## bare β-Si$_{3}$N$_{4}$(0001) slab, etch step *NH + HF(g) → F (on 1 Si) + *NH-H (HF splitting its H-F bond; once the site has reacted with 1 HF), periodic slab with a lateral area of 1.50 nm²
r2SCAN+rVV10 results
remark: not checked against measurements; no saddle was found; the barrier from the intact adsorbed state is unknown; the surface is metastable, as it has a lower form
activation energy relative to the start of the reaction path: 0.00 eV

## NH$_{3}$ adsorbed on the Al/Ni termination of NiAl(110)
RPBE//rev-vdW-DF2 results
remark: the same calculation in rev-vdW-DF2 missed its lab check on binding energies
harmonic ΔG$_{ads}$ at 200 °C, 10 Pa: 0.62 eV
harmonic ΔG$_{ads}$ at 300 °C, 10 Pa: 0.83 eV
harmonic ΔG$_{ads}$ at 400 °C, 10 Pa: 1.04 eV

## electron-impact cracking of SiF$_{3}$(NiPr$_{2}$) gas to SiF$_{3}$⁺ + NiPr$_{2}$ + 2e⁻
B2GP-PLYP-D3(BJ)//ωB97X-D3(BJ) results
remark: not checked against measurements
thermodynamic threshold energy at 0 K: 13.60 eV

## α-In$_{2}$Se$_{3}$-type Ga$_{2}$Se$_{3}$ bilayer with AcBbA BcCaB stacking and the fourfold-coordinated cations of both layers next to the interface, stacking sequence read from the bottom up, capital letters denote anions
HSE06 on r2SCAN+rVV10 geometries results
remark: not checked against measurements
atom-averaged electrostatic potential of the upper layer minus that of the lower layer: -14.5 mV

## Cl at the coincidence interface of Cu(111) with Si-terminated 3C-SiC(111), one solute atom per 0.72 nm², matched at 13:9 surface cells, rotated by 13.9°, SiC strained by -1.4% and -1.4%
RPBE results
remark: not checked against measurements; an idealized interface, with no sites tried inside the SiC
min E$_{seg}$ vs. substitutional solute in bulk Cu (E$_{seg}$ < 0: segregation favored): -1.47 eV

## α-Al2O3 (R-3c), Cr on Al's site, net spin 1 μB at charge +2 and 2 μB at charge +1
DD-r2SCAN + one-dimensional multiphonon theory with HSE06 coupling results
remark: the carrier changes its orbital on the way; such values missed their lab check badly, and real capture can be far faster
direct NMP hole capture cross section, 300 K, charge state +1: 1.1e-20 cm²

## SiHI$_{2}$(a) → SiHI(a) + I(a) on the (110) face of CsCl-prototype RuSi terminated by both Ru and Si
optB88-vdW//rev-vdW-DF2 results
remark: the same calculation in rev-vdW-DF2 missed its lab check
activation energy (E$_{a}$) relative to the adsorbed reactant state: 0.36 eV

## CNH* → NH* + C* on Al/Sc-terminated Al$_{3}$Sc(111)
optB88-vdW//rev-vdW-DF2 results
remark: not checked against measurements; an adsorbed atom has sunk below the surface
ΔE of reaction with adsorbates at infinite separation: -1.85 eV